r2SCAN+rVV10 gives atomic Cl adsorbed on amorphous SiO2 with 2.1 OSiMe3 and 2.1 OH per nm² (coverage 0.69 per nm²) (remark: distant slab atoms move, so it may depend on the cell's size; one small patch, and a learned potential made the glass; the surface is metastable, as it has a lower form; at best metastable, as a reacted form is lower in r2SCAN+rVV10) an O-H(surf)···Cl hydrogen bond length (shortest, H···Cl) of 2.18 Å.